r²SCAN+rVV10 gives a surface Hf atom (bonded to 5 O and F; 4.0 Å below the adsorbate-free surface's top heavy atom) beside reacted SiCl4 (split into Cl3Si (on O) and Cl (on Hf)) on amorphous HfO2 with 6.7 F per nm² (coverage 0.84 per nm²) (remark: one small patch, and a learned potential made the glass; the surface is metastable, as it has a lower form; other products may be lower) a shortest bond length Hf-O of 2.03 Å, a longest bond length Hf-O of 2.15 Å and a bond length Hf-F of 2.16 Å.
r²SCAN+rVV10 predicts that the band of the antisymmetric C-H stretch of CH2 bonded to C and O (3 modes per cell) at the reacting site after the step O-H* + Hf(OEt)4 → O-Hf(OEt)3* + EtOH on alpha-cristobalite SiO<sub>2</sub> (101) surface carrying 4.9 × 10¹⁴ single silanols/cm² (A<sub>cell</sub> = 1.6 nm²) (remark: the product may have lower forms) has a mean length of the stretching bonds of 1.098 Å and a Cartesian force constant between the bond's two atoms (along the bond) of 28.4 eV/Å².